First-principles data

Co₃GaV₂ (Cmmm) by DFT-r2SCAN => free-carrier plasma frequency 1.76 eV, root mean square (RMS) electron velocity on the Fermi surface 2.04 ×10⁵ m/s, product of electrical resistivity ρ and carrier mean free path λ 37.8 ×10⁻¹⁶ Ω m², minimum plasma energy ħω_p 0.70 eV, largest principal plasma frequency 2.14 eV, figure of merit ρλ along the optimal transport axis 25.8 ×10⁻¹⁶ Ω m²
Ca₃S₈ScY₃ (R3̄m) by DFT-r2SCAN => free-carrier plasma frequency 3.32 eV, root mean square (RMS) electron velocity on the Fermi surface 6.15 ×10⁵ m/s, product of electrical resistivity ρ and carrier mean free path λ 27.9 ×10⁻¹⁶ Ω m², minimum plasma energy ħω_p 3.09 eV, largest principal plasma frequency 3.43 eV, figure of merit ρλ along the optimal transport axis 27.0 ×10⁻¹⁶ Ω m²
Bi₁₂CaIr₄ (Im3̄) by r²SCAN+rVV10 => free-carrier plasma frequency 2.12 eV, root mean square (RMS) electron velocity on the Fermi surface 4.04 ×10⁵ m/s, product of electrical resistivity ρ and carrier mean free path λ 53.4 ×10⁻¹⁶ Ω m²
NiPt₂Sn₈ (P1̄) by DFT-r2SCAN => free-carrier plasma frequency 4.30 eV, root mean square (RMS) electron velocity on the Fermi surface 6.79 ×10⁵ m/s, product of electrical resistivity ρ and carrier mean free path λ 19.4 ×10⁻¹⁶ Ω m², minimum plasma energy ħω_p 3.44 eV, largest principal plasma frequency 5.21 eV, figure of merit ρλ along the optimal transport axis 13.8 ×10⁻¹⁶ Ω m²
CoYZn₂ (Cmcm) by DFT-r2SCAN => free-carrier plasma frequency 2.92 eV, root mean square (RMS) electron velocity on the Fermi surface 3.54 ×10⁵ m/s, product of electrical resistivity ρ and carrier mean free path λ 22.1 ×10⁻¹⁶ Ω m², minimum plasma energy ħω_p 2.31 eV, largest principal plasma frequency 3.46 eV, figure of merit ρλ along the optimal transport axis 15.3 ×10⁻¹⁶ Ω m²
Au₆Pd₅Sn (Immm) by DFT-r2SCAN => free-carrier plasma frequency 5.22 eV, root mean square (RMS) electron velocity on the Fermi surface 7.01 ×10⁵ m/s, product of electrical resistivity ρ and carrier mean free path λ 13.6 ×10⁻¹⁶ Ω m², minimum plasma energy ħω_p 5.15 eV, largest principal plasma frequency 5.34 eV, figure of merit ρλ along the optimal transport axis 13.3 ×10⁻¹⁶ Ω m²
Ge₄RuZn (I4/mcm) by DFT-r2SCAN => free-carrier plasma frequency 2.81 eV, root mean square (RMS) electron velocity on the Fermi surface 6.61 ×10⁵ m/s, product of electrical resistivity ρ and carrier mean free path λ 45.4 ×10⁻¹⁶ Ω m², minimum plasma energy ħω_p 1.68 eV, largest principal plasma frequency 4.25 eV, figure of merit ρλ along the optimal transport axis 21.5 ×10⁻¹⁶ Ω m²
Au9InBi2 (P-1) by DFT-r2SCAN => free-carrier plasma frequency 4.60 eV, root mean square (RMS) electron velocity on the Fermi surface 7.23 ×10⁵ m/s, product of electrical resistivity ρ and carrier mean free path λ 18.0 ×10⁻¹⁶ Ω m², minimum plasma energy ħω_p 4.28 eV, largest principal plasma frequency 4.92 eV, figure of merit ρλ along the optimal transport axis 16.0 ×10⁻¹⁶ Ω m²